## WGeSi [Cmmm], (100) surface, 9.2 Å film
DFT (r2SCAN) results
remark: doubtful: it includes the strain energy of another functional's geometry
surface energy γ: 2.04 J/m^2

## GaAs (gallium arsenide), (110)-oriented surface, 6.1 Å film
Tersoff (force field) results
surface energy γ: 0.92 J/m^2
expt.: surface energy = 0.76 J/m² (single crystal, (110) face, double cantilever beam)